First-principles data

| formula | measured | theory | ΔE_f [eV atom⁻¹] |
|---|---|---|---|
| CsCl-type TlCa | formation enthalpy = -39 kcal/mol (CsCl type, 298 K) | DFT-LDA | -0.6 |